Compound; Space group; Method; Surface energy [J m-2]
(101̄1) ScAg₃Sb₂S₆ surface; #148; r2SCAN; 0.34